With transition-state theory on RPBE//r2SCAN+rVV10, we obtain for the reaction O-Fe(C5H5)* + N2H4 → O-Fe(NHNH2)* + CpH (co-reactant's ligand exchange; following O-H* + FeCp2 → O-Fe(C5H5)* + CpH; the grafted Fe is bonded to one O and one OH of the surface) on hydroxylated (101) surface of α-cristobalite SiO2, 4.9 OH nm⁻², all single silanols (1.63 nm² supercell) (remark: r2SCAN+rVV10 missed its lab check on barriers; a lower path may exist) a log10 of the rate in s⁻¹ per unoccupied site for gas-phase reactant at 1 Torr crossing the barrier at 200 °C of -6.9, a log10 of the rate in s⁻¹ per unoccupied site for gas-phase reactant at 1 Torr crossing the barrier at 300 °C of -5.6, a log10 of the rate in s⁻¹ per unoccupied site for gas-phase reactant at 1 Torr crossing the barrier at 400 °C of -4.6, a log10 of the surface reaction rate constant in s⁻¹, starting from the adsorbed state, at 100 °C of -5.0, a log10 of the surface reaction rate constant in s⁻¹, starting from the adsorbed state, at 200 °C of -1.3 and a log10 of the surface reaction rate constant in s⁻¹, starting from the adsorbed state, at 300 °C of 1.1.